Crystal	Space group	Case	Functional	Remark	Result
cinnabar (HgS)	P3₂21	temperature: 600, bands: hse06, doping: 20	Boltzmann transport at a constant relaxation time (r2SCAN's bands fitted to HSE06's, with spin-orbit coupling)	-	S (n-type, 10²⁰ cm⁻³, 600 K, constant τ) -117 μV/K; electron m*_cond at n = 10²⁰ cm⁻³ and 600 K 0.42 m₀; n-type Fermi surface complexity factor Nv*K* at 10²⁰ cm⁻³ and 600 K 1.2; peak thermoelectric power factor (PF) for electrons at 600 K with a constant relaxation time of 10 fs 9.2 μW/(cm K²); peak thermoelectric power factor (PF) for electrons along the most favorable axis at 600 K with a constant relaxation time of 10 fs 11.4 μW/(cm K²); best-to-worst-axis S²σ ratio at 600 K, at the electron concentration that maximises the best-axis S²σ 1.5
GaSiTe	R3̄m	-	r2SCAN+rVV10	-	shear modulus 25 GPa; modulus of elasticity 60 GPa
Fe₆Ge₄Li	R3̄m	-	Meep, on r2SCAN	-	wire grid polarizer contrast ratio at 365 nm 29.5 dB; optical transmission through the wire-grid polarizer (WGP) at 365 nm 65 %
Ba₂Cu₂O₁₀PtSrY₂	C2/m	-	Meep, on r2SCAN+U with the gap of HSE06	-	wire grid polarizer contrast ratio at 248 nm 4.4 dB; optical transmission through the wire-grid polarizer (WGP) at 248 nm 85 %
OSc₂Se₂	Pnma	temperature: 300	r²SCAN	-	lattice contribution to the c-axis thermal conductivity at room temperature from Boltzmann transport theory at the r2SCAN level 2.66 W m-1 K-1
ClNSi	Pca2₁	-	HSE06	-	theoretical band gap Eg 6.94 eV
CuOTi₃	Cmcm	-	r2SCAN+DMFT at 600 K with no U on the anions, paramagnetic, from the conductivity under 0.5 eV	-	ħω_p (DMFT, σ(ω) integrated from 0 to 0.5 eV) 3.56 eV
HgIn₄Te₃	I4/mcm	-	r2SCAN+rVV10	-	formation enthalpy -0.20 eV per atom
AlNiTm₄	F4̄3m	wavelength: 365, thickness: 10	r²SCAN	-	minimum plasma energy over polarizations 1.79 eV; intermediate-to-maximum principal plasma frequency ratio 1; spectral reflectance at 365 nm 55 %; −Re(ε)/Im(ε) at a wavelength of 365 nm 0.54; perceptual lightness L* 78; red–green coordinate a* -1
F₂KMg₂NaO₁₀Si₄	C2/m	-	HSE06	-	theoretical lowest direct bandgap 7.27 eV
AsNbO₅	P4/nmm	-	r²SCAN	-	net magnetization 0.00 μB per atom
AuCdLa	P6̄2m	-	r2SCAN, with independent particles	-	193 nm k value of the film 1.63; index of refraction of the film at 193 nm 1.28
NaSe₈Sn₄	R3̄m	-	r2SCAN+rVV10	-	volume per atom 27.6 Å^3/atom
Cu₄Ge₄Sr₃	Immm	-	r²SCAN	-	formation enthalpy -0.44 eV per atom
half-Heusler GaLiSi	-	-	HSE06	-	theoretical lowest direct bandgap 1.81 eV
SrFeSbO5	Pbam	-	r2SCAN+U	without LO-TO splitting	ω_max(Γ) 708 cm-1
Hg₂O₄Pb	C2/m	temperature: 300	HSE06	-	highest principal lattice thermal conductivity at room temperature from the Peierls–Boltzmann equation with the HSE06 hybrid functional 8.60 W m-1 K-1; HSE06-BTE average κ_lat at room temperature with no isotope scattering 5.54 W m-1 K-1; 4-phonon scattering normalised by total scattering for heat-transporting modes at room temperature (phonon Boltzmann equation, HSE06 hybrid DFT) 12.0 %; phonon mean free path at which the normalized cumulative κL reaches 0.5 (BTE with HSE06, T = 300 K) 26.6 nm; a-axis lattice thermal conductivity at room temperature (BTE, HSE06) 8.58 W m-1 K-1; HSE06 phonon thermal conductivity in the b direction at room temperature from Boltzmann transport theory 4.93 W m-1 K-1
Nb₇O₂₁Sr₆	R3̄	(213̄1) facet	r²SCAN	-	E_surf 1.20 J/m2
Be₂STe	I4̄2d	-	HSE06	-	formation enthalpy -0.78 eV per atom
HfAsH	P-6m2	-	HISS	-	theoretical electronic band gap at the HISS level 0.53 eV; offset of the lowest direct gap above the band gap calculated with HISS 0.00 eV
antifluorite Be₂C	-	-	r2SCAN+rVV10	-	largest principal value of the r2SCAN BTE lattice thermal conductivity tensor at room temperature 110.95 W m-1 K-1
Al₂S₆Zn₃	R3	-	r²SCAN	-	Δω = ω(compressed) − ω0 of the highest Raman-active mode at 1% linear compression 8.04 cm-1
GaHg₃Mg₄	P4/mmm	-	r2SCAN+rVV10	-	net magnetization 0.00 μB per atom
BaMnO₆Te	P3̄1c	temperature: 300	r²SCAN	without scattering by spins	largest principal value of the r2SCAN BTE lattice thermal conductivity tensor at room temperature 8.97 W m-1 K-1; isotope-pure κph at room temperature, averaged over directions (BTE, r2SCAN) 7.50 W m-1 K-1; κ_lat along the a axis at room temperature from the phonon Boltzmann equation in r2SCAN 8.97 W m-1 K-1; r2SCAN lattice thermal conductivity κL in the b direction at room temperature from the phonon Boltzmann equation 8.97 W m-1 K-1; lattice contribution to the c-axis thermal conductivity at room temperature from Boltzmann transport theory at the r2SCAN level 4.32 W m-1 K-1
Co₂In₃Sc₃Zn	P6̄	-	r²SCAN	-	mass per unit volume 6.70 g/cc; decomposition energy (negative if stable) 37 meV/atom; atomisation energy per atom 3.73 eV per atom; N(EF) 0.73 per eV per atom
CaGaGe	P6₃/mmc	-	PBEsol	-	formation enthalpy -0.57 eV per atom
Mg₂O₈Zr₃	P6₃mc	-	r2SCANh	-	total (electronic + ionic) dielectric constant 15.9
Hf₂Hg	I4/mmm	(105) facet	r²SCAN	-	electron work function 4.07 eV
AgBa	Pnma	-	G0W0@r2SCAN	-	excited-electron lifetime at 2 eV from one-shot GW 2.29 fs; G0W0 electron inelastic scattering length at 2 eV 1.0 nm; G0W0 electron inelastic scattering length at 5 eV 0.3 nm; quasihole lifetime at 2 eV from one-shot GW 3.0 fs; hole IMFP at 2 eV (G0W0) 1.0 nm
Ga₄Mn₃Ni₉	P4/mmm	-	r2SCAN+DMFT at 600 K with a fixed double counting	-	relative change in resistivity for a tenfold reduction in the assumed scattering rate 23 %; thermoelectric power factor S²σ of the paramagnetic phase at 600 K from DMFT 0.0 μW/(cm K²); electronic contribution to the thermal conductivity of the paramagnetic phase at 600 K (DMFT) 13.6 W m-1 K-1
InN₃Y₄	P6₃/mmc	-	r²SCAN	-	net magnetization 0.00 μB per atom
Y4NiAu3	Amm2	-	r²SCAN	-	bulk modulus K 87 GPa